Calculated properties

unfunctionalized TiN(100), ordered monolayer of the carboxylic acid C13H10O2 (R-COOH → RCOO* + ½ H2, R = biphenyl-4-yl), packing density 4.48 molecules/nm², 2 per supercell
functional: r²SCAN+rVV10 on rev-vdW-DF2 geometries
remark: not checked against measurements
ΔE_rxn per molecule (vs uncoated surface + gas, negative if favourable): -3.26 eV
surface work function prior to functionalisation: 2.78 eV

bare Cu(111) substrate, ordered monolayer of the thiol C12H26S (R-SH → RS* + ½ H2, R = dodecyl), packing density 4.55 molecules/nm², 1 per supercell
functional: rev-vdW-DF2
remark: not checked against measurements; without the metal adatoms that real thiolates bind
ΔE_rxn per molecule (vs uncoated surface + gas, negative if favourable): -2.05 eV
reaction energy per unit area relative to the uncoated surface and gas-phase molecules (negative = favorable): -9.3 eV/nm²

hydroxylated α-Al2O3(0001), with 15.3 bridging OH per nm², ordered monolayer of the silanetriol C2H8O3Si (O-H* + R-Si(OH)3 → O-Si(OH)2R* + H2O, R = ethyl), 5.11 molecules per nm², 1 per cell
functional: r²SCAN+rVV10 on rev-vdW-DF2 geometries
remark: not checked against measurements; the silanes aren't cross-linked
ΔE_rxn per molecule (vs uncoated surface + gas, negative if favourable): -0.15 eV

H–Si(111) (one H on each surface Si), ordered monolayer of the alkyne C8H6 (Si-H* + R-C≡CH → Si-CH=CHR*, R = phenyl), packing density 3.91 molecules/nm², 2 per supercell
functional: rev-vdW-DF2
remark: not checked against measurements
ΔE_rxn per molecule (vs uncoated surface + gas, negative if favourable): -2.47 eV
reaction energy per unit area relative to the uncoated surface and gas-phase molecules (negative = favorable): -9.7 eV/nm²

bare monoclinic WO3(001), ordered monolayer of the sulfonic acid C4H10O3S (R-SO3H → RSO3* + H*, R = butyl, H* on a surface anion), 3.69 molecules per nm², 2 per cell
functional: rev-vdW-DF2
remark: not checked against measurements; protons moved, so the layer isn't quite the equation's product
ΔE_rxn per molecule (vs uncoated surface + gas, negative if favourable): -1.57 eV
reaction energy per unit area relative to the uncoated surface and gas-phase molecules (negative = favorable): -5.8 eV/nm²

bare Mo(110), ordered monolayer of the carboxylic acid C5H10O2 (R-COOH → RCOO* + ½ H2, R = butyl), 4.77 molecules per nm², 1 per cell
functional: r²SCAN+rVV10 on rev-vdW-DF2 geometries
remark: not checked against measurements; a carboxylate has bent over, and binds through its carbon too
ΔE_rxn per molecule (vs uncoated surface + gas, negative if favourable): -2.70 eV

bare W(110) substrate, ordered monolayer of the amine C12H27N (R-NH2 → RNH2*, R = dodecyl), packing density 4.04 molecules/nm², 2 per supercell
functional: r²SCAN+rVV10 on rev-vdW-DF2 geometries
remark: not checked against measurements
ΔE_rxn per molecule (vs uncoated surface + gas, negative if favourable): -2.20 eV
surface work function prior to functionalisation: 5.02 eV

clean monoclinic ZrO2(-111), ordered monolayer of the alcohol C18H38O (R-OH → RO* + H*, R = octadecyl, H* on a surface anion), packing density 4.51 molecules/nm², 2 per supercell
functional: optB88-vdW on rev-vdW-DF2 geometries
remark: not checked against measurements; protons moved, so the layer isn't quite the equation's product
ΔE_rxn per molecule (vs uncoated surface + gas, negative if favourable): -3.38 eV

bare Au(111), ordered monolayer of the carboxylic acid C13H26O2 (R-COOH → RCOO* + ½ H2, R = dodecyl), 4.58 molecules per nm², 1 per cell
functional: r²SCAN+rVV10 on rev-vdW-DF2 geometries
remark: not checked against measurements; without the herringbone reconstruction
ΔE_rxn per molecule (vs uncoated surface + gas, negative if favourable): -0.76 eV
surface work function prior to functionalisation: 5.25 eV

clean monoclinic HfO2(-111), ordered monolayer of the amine C6H7N (R-NH2 → RNH2*, R = phenyl), packing density 4.58 molecules/nm², 2 per supercell
functional: rev-vdW-DF2
remark: not checked against measurements; protons moved, so the layer isn't quite the equation's product
ΔE_rxn per molecule (vs uncoated surface + gas, negative if favourable): -1.20 eV
reaction energy per unit area relative to the uncoated surface and gas-phase molecules (negative = favorable): -5.5 eV/nm²

bare Cu2O(111), ordered monolayer of the amine C18H39N (R-NH2 → RNH2*, R = octadecyl), 3.23 molecules per nm², 1 per cell
functional: optB88-vdW on rev-vdW-DF2 geometries
remark: not checked against measurements; a non-stoichiometric surface may be more stable; includes a rearrangement of the surface
ΔE_rxn per molecule (vs uncoated surface + gas, negative if favourable): -3.65 eV

bare Co(0001) substrate, ordered monolayer of the carboxylic acid C3H6O2 (R-COOH → RCOO* + ½ H2, R = ethyl), packing density 4.76 molecules/nm², 1 per supercell
functional: optB88-vdW on rev-vdW-DF2 geometries
remark: not checked against measurements
ΔE_rxn per molecule (vs uncoated surface + gas, negative if favourable): -1.35 eV

bare Ru(0001) substrate, ordered monolayer of the thiol C8H18S (R-SH → RS* + ½ H2, R = octyl), packing density 3.97 molecules/nm², 1 per supercell
functional: r²SCAN+rVV10 on rev-vdW-DF2 geometries
remark: not checked against measurements
ΔE_rxn per molecule (vs uncoated surface + gas, negative if favourable): -2.93 eV
surface work function prior to functionalisation: 5.17 eV

bare Ta(110) substrate, ordered monolayer of the phosphonic acid C10H6F17O3P (R-PO(OH)2 → RPO3H* + ½ H2, R = 1H,1H,2H,2H-perfluorodecyl), packing density 3.72 molecules/nm², 2 per supercell
functional: BEEF-vdW on rev-vdW-DF2 geometries
remark: not checked against measurements
ΔE_rxn per molecule (vs uncoated surface + gas, negative if favourable): -3.35 eV
surface work function prior to functionalisation: 5.01 eV